First-principles data

compound	symmetry	system	theory	remark	result
Ru	P6$_{3}$/mmc	off-center substitutional F at the Ru site	LAK + defect scattering theory	another form has nearly the same energy	residual resistivity in the dilute limit (averaged over directions) 8.81 μΩ cm per at.%
gas-phase reaction e + MoHCl₄ → MoCl₄ + H⁺ + 2e	-	-	PBE0-D3(BJ)//ωB97X-D3(BJ)	not checked against measurements	thermochemical threshold energy at 0 K 14.87 eV